Computed values

compound, symmetry, theory, remark, highest spin moment of any atom [μB]
RhMnO4, P21, HSE06+D3(BJ), doubtful, 3.138